Computed values

[scalar-relativistic LDA] an isolated pair of neutral K and Cu atoms, lowest electronic state found, relative to the separate atoms (remark: not checked against measurements): interaction energy (1.8 Å apart) = 0.337 eV, interaction energy (2 Å apart) = -0.970 eV, interaction energy (2.2 Å apart) = -1.641 eV
[RPBE] one Co adatom on strained Ta(110) (εxx = εyy = +3%) (remark: not checked against measurements; functionals disagree on its spin): hopping diffusion barrier in the easiest direction = 0.543 eV
[LAK on r2SCAN geometries] InGaZnO4 quenched into the amorphous state at 3 K ps⁻¹, Zn atom (bonded to 4 O; 3.31 Å from the defect) at interstitial H (charge -1; as H on metal; nearest metals Ga at 1.6 Å, In at 2.1 Å, Zn at 2.6 Å, Zn at 3.2 Å and Zn at 3.3 Å) (remark: such values missed their lab check; a learned potential made the glass; usually not the lowest form at this charge; includes a lasting rearrangement of the glass): quadrupole coupling C_Q of ⁶⁷Zn = -13.4 MHz
[PBEsol (partly with r2SCAN force constants) + T-matrix and Boltzmann transport] wurtzite AlN [P63mc], Sr_Al, charge -1, no free-carrier scattering, averaged over directions (remark: the same calculation in r2SCAN missed its lab check on dopants that give free carriers; the defect's scattering is probably a little low): lattice thermal conductivity at 300 K (1e17 defects/cm³) = 310 W/(m K), lattice thermal conductivity at 300 K (1e18 defects/cm³) = 292 W/(m K), lattice thermal conductivity at 300 K (1e19 defects/cm³) = 228 W/(m K), lattice thermal conductivity at 300 K (1e20 defects/cm³) = 106 W/(m K), lattice thermal conductivity at 300 K (1e21 defects/cm³) = 30.0 W/(m K)
[PBEsol on rescaled r2SCAN geometries] WSi2 [I4/mmm], free-standing 1.82 nm thick (110) film, 8 atomic layers: density of states at the Fermi level = 0.437 states/(eV atom)
[r2SCAN] zinc-blende-type AlN alloyed with Sc at a cation fraction of 37.5%, stress-free, one quasi-random Al30Sc18N48 cell: lattice constant a = 4.558 Å
[r2SCAN on HSE06 geometries] diamond cubic Si [Fd-3m], Sc_i, charge 0, spin 3/2, about Td symmetry, nucleus: Sc with 10 Si at 2.50 to 2.79 Å, part of the defect and with the most spin (remark: not checked against measurements; the ground state is unsure; sensitive to the k-mesh): quadrupole coupling eQVzz/h of ⁴⁵Sc = 0.00 MHz
[CCSD(T) with measured sublimation enthalpies and rev-vdW-DF2's formation energy of the solid] reaction Rh(acac)(CO)2(g) + Al(CH3)3(g) → RhAl(s) + CH3CCC(CH3)O(g) + C2H2(g) + 3 CO(g) + 4 H2(g), acac: acetylacetonate: reaction enthalpy at 298 K = 4.38 eV
[transition-state theory on r2SCAN+rVV10] clean Si(001)-2×1, reaction SiH3CH3(g) → SiH2CH3* + H* (dissociative adsorption; SiH2CH3 goes to the Ge atom and H to the Si atom) at the two atoms of one dimer (bare Si and bare Ge), 2.36 nm² cell (remark: this method missed its lab check on barriers): log10 of the rate of crossing the barrier in s⁻¹ (from the gas at 1 Torr, per free site, 400 °C) = 3.2, log10 of the rate of crossing the barrier in s⁻¹ (from the gas at 1 Torr, per free site, 600 °C) = 2.9, log10 of the rate of crossing the barrier in s⁻¹ (from the gas at 1 Torr, per free site, 800 °C) = 2.8, log10 of the rate of crossing the barrier in s⁻¹ (from the gas at 1 Torr, per free site, 1000 °C) = 2.8, log10 of the rate constant of crossing the barrier in s⁻¹ (from the adsorbed state, 400 °C) = 9.4, log10 of the rate constant of crossing the barrier in s⁻¹ (from the adsorbed state, 600 °C) = 10.1
[HSE06 ΔSCF on r2SCAN+rVV10 geometries] CH3-functionalized a-SiO2 with 4.1 Si-CH3 sites per nm², surface O atom (bonded to 2 Si, and to Al of the adsorbate; 1.5 Å below the adsorbate-free surface's top heavy atom) beside intact adsorbed AlCl3, coverage 0.69 per nm² (remark: its lab check passed, but had no case like this; one small patch, and a learned potential made the glass): core-level O 1s binding energy (from the vacuum level of the adsorbate-free surface, calibrated to one measured line) = 538.44 eV, core-level O 1s binding-energy shift (relative to the substrate's own line) = 1.16 eV
[optB88-vdW//rev-vdW-DF2] AlHF/Ru(0001) (remark: the same calculation in rev-vdW-DF2 missed its lab check): formation energy (against Al(s) and HF(g)) = -3.49 eV
[PBEsol] beta-Ga2O3 [C2/m], Al on Ga's site, tetrahedral Ga site, neutral: on-site force constant of Al (softest direction) = 21.2 eV/Å², on-site force constant of Al (intermediate direction) = 25.4 eV/Å², on-site force constant of Al (stiffest direction) = 27.9 eV/Å²
[r2SCAN+rVV10] gaseous silicon tetrachloride (SiCl4), Cl atom (bonded to Si; one of 4 alike), isolated molecule: bond length Cl-Si = 2.02 Å
[r2SCAN+rVV10] Sr-doped wurtzite ZnO with Sr on 8.33% of cation sites, stress-free, one quasi-random Zn44Sr4O48 cell (remark: not checked against measurements): static permittivity perpendicular to c (at fixed strain) = 8.85, static permittivity along c (at fixed strain) = 9.79
[optB88-vdW//rev-vdW-DF2] surface reaction CNH2_ads → CNH_ads + H_ads on IrAl(110), Al/Ir termination (remark: not checked against measurements): reaction energy (each species adsorbed separately) = -0.18 eV
[PBEsol] BN [F-43m], in tension along [100], other stresses relaxed (remark: past the first instability in r2SCAN): true tensile stress (at 42.5% tensile strain) = 187.8 GPa, true tensile stress (at 45% tensile strain) = 188.1 GPa, true tensile stress (at 47.5% tensile strain) = 187.0 GPa, true tensile stress (at 50% tensile strain) = 183.9 GPa